crystal & space group & case & theory & remark & surface energy [J/m2] \\
\hline
(1 0 0) CoPt$_5$ surface & Cmmm, no. 65 & 7.7 Å thin film & DFT (PBEsol) & - & 2.4 \\
(0 1 0) ordered Cd$_{0.8}$Zn$_{0.2}$Se$_{0.4}$Te$_{0.6}$ surface & Imm2, no. 44 & 6.6 Å thin film & HSE06 hybrid DFT & - & 0.3 \\
(1 0 0) ordered In$_{0.8}$Ga$_{0.2}$As$_{0.8}$Sb$_{0.2}$ surface & I$\bar{4}$m2, no. 119 & 8.6 Å thin film & DFT (PBEsol) & - & 0.5 \\
(0 1 0) Al$_5$SrZn$_2$ surface & Immm, no. 71 & 11.0 Å thin film & r²SCAN+SOC & doubtful: it includes the strain energy of another functional's geometry & 0.9 \\
(0 1 0) LaPd$_2$Sn$_2$ surface & C2/m, no. 12 & 10.2 Å thin film & r²SCAN+SOC & doubtful: it includes the strain energy of another functional's geometry & 1.2 \\
(1 0 0) BClN$_2$Zr surface & I$\bar{4}$m2, no. 119 & 3.9 Å thin film & DFT-LDA & doubtful: it includes the strain energy of another functional's geometry & 0.7 \\
(0001) molybdenum digermanide surface & P6$_2$22, no. 180 & 6.7 Å thin film & DFT-LDA & doubtful: it includes the strain energy of another functional's geometry & 1.9 \\
(1 1 1) Rh$_3$Sn surface & Pm$\bar{3}$m, no. 221 & 6.8 Å thin film & WC & doubtful: it includes the strain energy of another functional's geometry & 1.5 \\
(0 1 0) AlAs$_2$Ga$_5$P$_4$ surface & Cm, no. 8 & 11.7 Å thin film & r2SCAN meta-GGA & - & 0.8 \\
(10$\bar{1}$0) AgCa$_3$Ga$_3$Sn$_2$ surface & P$\bar{6}$2m, no. 189 & 6.3 Å thin film & r2SCAN meta-GGA & - & 0.9 \\
(1 1 0) Br$_2$TaTe$_2$ surface & C2/m, no. 12 & 11.1 Å thin film & DFT (PBEsol) & - & 0.1 \\
(0 1 0) scandium(III) telluride surface & C2/c, no. 15 & 18.3 Å thin film & HSE06 hybrid DFT & - & 0.3 \\
BaRhO6I & P312 & (11-20) surface, 7.9 Å film & DFT-LDA & doubtful: it includes the strain energy of another functional's geometry & 0.9 \\
HfTi3As2P2 & P3m1 & (11-20) surface, 8.9 Å film & optB88-vdW & doubtful: it includes the strain energy of another functional's geometry & 1.9 \\
(10$\bar{1}$0) AgCl$_3$Sn surface & R$\bar{3}$, no. 148 & 4.1 Å thin film & HSE06 hybrid DFT & - & 0.0 \\
YAgS2 & P-421m & (001) surface, 8.2 Å film & r2SCAN meta-GGA & - & 0.6 \\
(11$\bar{2}$0) AlBaZn$_2$ surface & R3m, no. 160 & 4.3 Å thin film & vdW-DF-cx & - & 1.1 \\
(1 1 0) AlIrSc$_2$ surface & P4/mmm, no. 123 & 9.3 Å thin film & HSE06 hybrid DFT & doubtful: it includes the strain energy of another functional's geometry & 1.5 \\
Ta2W3 & R-3m & (11-20) surface, 9.0 Å film & r²SCAN+SOC & doubtful: it includes the strain energy of another functional's geometry & 3.2 \\
monoclinic HfO2 & P21/c & (100) surface, 10.0 Å film & HSE06 hybrid DFT & - & 1.8 \\
(11$\bar{2}$0) BiBr$_6$CdCs surface & P312, no. 149 & 14.5 Å thin film & r²SCAN+D3(BJ)-ATM+SOC & doubtful: it includes the strain energy of another functional's geometry & 0.2 \\
(1 0 0) ordered In$_{0.6}$Ga$_{0.4}$P surface & Imm2, no. 44 & 8.0 Å thin film & DFT (PBEsol) & - & 0.7 \\
(1 0 0) BaGa$_6$Mg$_2$ surface & Immm, no. 71 & 8.6 Å thin film & AM05 & doubtful: it includes the strain energy of another functional's geometry & 0.8 \\
(1 1 0) Au$_2$GaMn surface & Fm$\bar{3}$m, no. 225 & 4.5 Å thin film & r2SCAN meta-GGA & - & 0.8 \\
La2NiS & Cmcm & (001) surface, 8.2 Å film & SevenNet-0 (machine-learned potential) & - & 0.9 \\
(1 0 0) BiLaO$_3$ surface & Pnma, no. 62 & 9.7 Å thin film & MACE-MPA-0 (machine-learned potential) & - & 0.6 \\
(1 0 1) Cu$_2$PdSc$_2$ surface & P4/mbm, no. 127 & 12.3 Å thin film & DFT (PBEsol) & - & 1.5 \\
(0 0 1) Ag$_2$In surface & Cmcm, no. 63 & 12.0 Å thin film & r2SCAN meta-GGA & - & 0.6 \\
(11$\bar{2}$0) GaRu$_2$Sc$_4$Zn surface & R$\bar{3}$m, no. 166 & 11.4 Å thin film & HSE06 hybrid DFT & doubtful: it includes the strain energy of another functional's geometry & 1.6 \\
(1 1 0) B2 AgSc surface & - & 12.0 Å thin film & r2SCAN meta-GGA & - & 1.2 \\
(1 0 0) Al$_2$Ga$_2$Mn$_3$ surface & C2/m, no. 12 & 8.1 Å thin film & DFT-LDA & doubtful: it includes the strain energy of another functional's geometry & 1.9 \\
(1 1 0) AuCuHfTi surface & P4mm, no. 99 & 6.9 Å thin film & HISS & doubtful: it includes the strain energy of another functional's geometry & 1.9 \\